Calculated properties

compound	symmetry	system	method	theoretical band gap [eV]
BaLa4	I4/mmm, tetragonal	-	HSE	0.00
Y8Al	I4/mmm, tetragonal	-	HSE	0.00
Li3Ta2NbCo3Al3	Imm2, orthorhombic	-	LDA	0.71
Tl2Cu2SnSe4(110) surface	Fmm2, orthorhombic	8.0 Å thick	HSE	1.64
Hf3ZrPt4Pd8	I4/mmm	-	r²SCAN	0.00
ZnAlPS(11-20) surface	R3m, rhombohedral	13.4 Å thick	HSE	2.61
Cs2U2HfTiTe10	P2/m, monoclinic	-	HSE	0.00
NaAgCdSe2(11-20) surface	P3m1, trigonal	6.5 Å thick	r²SCAN	1.53
LaRhNiAl2(100) surface	P4/nmm, tetragonal	6.4 Å thick	r²SCAN	0.00
FeCo3Ni8(10-10) surface	P-31m, trigonal	3.7 Å thick	HSE	0.00
Ti3Si2	P4/mbm	-	MS2	0.00
K2Ni3Se4	Fddd	(010) surface, 10.4 Å film	HSE	0.00